First-principles data

alpha-cristobalite SiO$_2$ (101) surface carrying 4.9 × 10¹⁴ single silanols/cm², band of the O-H stretch of OH bonded to Si (one mode per cell) at the reacting site after the step O-H* + SiMe3(OMe) → O-SiMe2(OMe)* + CH4, 1.6 nm² cell by rev-vdW-DF2 (remark: the product may have lower forms) → mean length of the stretching bonds 0.974 Å